Calculated properties

the reaction CH3OH* → CH2OH* + H* on Ru(0001) precovered with 5.9 C2H5 per nm², 1.02 nm² cell | rev-vdW-DF2 (remark: this method missed its lab check on clean surfaces' barriers; the barrier may be too high, as the path starts above the reactants' lowest state; it binds differently on the clean surface) | energy of the transition state less that on the clean surface, both relative to the gas 0.95 eV